## LiSrRhF6 (P312)
r²SCAN results
formation energy from the elements: -2.9 eV per atom